First-principles data

DD-r2SCANH predicts that monoclinic MgCd₃Sn₂O₈ (magnesium cadmium tin oxide) (space group Pm) has a calculated E_g of 3.48 eV.

HSE gives monoclinic SrCO₃ (space group P2₁/m) a calculated E_g of 6.50 eV.

GGA-PBEsol predicts that the (110) face of tetragonal Mg-Ni compound Mg₅Ni (space group P4/mmm) (6.6 Å film) has a calculated E_g of 0.00 eV.

BEEF-vdW predicts that the (100) face of tetragonal Pd-Cu-In-Sn compound Pd₂Cu₂InSn (space group I4mm) (7.5 Å film) has a calculated E_g of 0.00 eV.

PBEsol+DMFT predicts that cubic Mn-Ni-Zn compound MnNi₂Zn (space group Fm3̄m) has a calculated E_g of 0.00 eV.

HSE06+D3 gives a sheet of TeSe2 (space group C2/m) (3 layers) a calculated E_g of 1.48 eV.

HSE predicts that the (110) face of monoclinic In₂Cs₂As₂O (space group C2/m) (12.1 Å film) has a calculated E_g of 1.58 eV.

HSE predicts that trigonal Ag-Cu compound Ag₇Cu₂ (space group P3̄m1) has a calculated E_g of 0.00 eV.

HSE gives the (100) face of monoclinic Ag-Cu compound Ag₂Cu₇ (space group C2/m) (20.8 Å film) a calculated E_g of 0.00 eV.

SG4 gives the (11-20) surface of Li2SrSe2 (space group P-3m1) (12.9 Å film) a calculated E_g of 2.81 eV.

HSE predicts that Sr4Cu4Bi3Sb (space group Imm2) has a calculated E_g of 0.37 eV.

r2SCAN+SOC predicts that the (101̄1) face of rhombohedral Ru-Pt compound RuPt (space group R3̄m) (7.0 Å film) has a calculated E_g of 0.00 eV.

r2SCAN+rVV10 gives the (100) surface of Ag2TeS (space group Cmc21) (6.7 Å film) a calculated E_g of 0.88 eV.

HSE gives the (001) face of monoclinic Y₃Te₂S₂ (space group C2/m) (7.2 Å film) a calculated E_g of 0.00 eV.

GGA-PBEsol predicts that the (010) face of monoclinic LiCaGaN₂ (lithium calcium gallium nitride) (space group P2₁/c) (13.8 Å film) has a calculated E_g of 1.86 eV.

PBEsol+DMFT predicts that the (110) face of tetragonal Zr-Ti-Fe compound ZrTiFe₂ (space group P4/mmm) (4.3 Å film) has a calculated E_g of 0.00 eV.

HSE12s predicts that the (100) face of tetragonal Ta₄AlSi (tantalum aluminum silicide) (space group I422) (12.4 Å film) has a calculated E_g of 0.00 eV.

GGA-PBEsol gives triclinic Ga₂In₆NAs₇ (space group P1) (remark: doubtful: the gap is so narrow that the bands may be crossed or inverted) a calculated E_g of 0.09 eV.

HSE gives cubic Ta-Nb-V-W compound TaNbVW (space group F4̄3m) a calculated E_g of 0.00 eV.

HSE predicts that the (110) face of tetragonal Ti-Nb compound TiNb (space group I4/mmm) (4.9 Å film) has a calculated E_g of 0.00 eV.

SG4 gives the (11-20) surface of PtCu4Ga (space group P-3m1) (8.3 Å film) a calculated E_g of 0.00 eV.

HSE gives the (101̄0) face of hexagonal Nb-Co-Sn compound Nb₂Co₃Sn (space group P6₃/mmc) (4.3 Å film) a calculated E_g of 0.00 eV.

GW (G₀W₀@PBE) predicts that Li8SO3 (space group Pm-3m) has a calculated E_g of 5.30 eV.

HSEsol predicts that the (112̄0) face of rhombohedral Sc₆BiO₁₂ (scandium bismuth oxide) (space group R3̄) (9.4 Å film) has a calculated E_g of 0.00 eV.

HSEsol gives rhombohedral Pb₃SnO₆ (lead tin oxide) (space group R3̄) a calculated E_g of 1.69 eV.

r2SCAN-L predicts that triclinic InAlS₂ (indium aluminum sulfide) (space group P1̄) has a calculated E_g of 0.91 eV.

HSE gives orthorhombic Ca-Pd-Sn compound CaPd₂Sn (space group Pna2₁) a calculated E_g of 0.00 eV.

LDA gives monoclinic Li₈Ca₂As₃P (space group Pm) a calculated E_g of 0.88 eV.

HSE predicts that tetragonal Ba₂NiH₄ (barium nickel hydride) (space group I4/mmm) has a calculated E_g of 1.23 eV.

GGA-PBEsol predicts that BiSeI (space group Pnma) has a calculated E_g of 1.41 eV. As measured, it has a band gap of 1.32 eV (SbSI type).

GGA-PBEsol predicts that Cd2Hg4Zn6Te9Se3 (space group Fmm2) (remark: doubtful: the gap is so narrow that the bands may be crossed or inverted) has a calculated E_g of 0.12 eV.

MS-B86bl gives monoclinic Sr-Ir-Pd compound Sr₄IrPd (space group C2/c) a calculated E_g of 0.00 eV.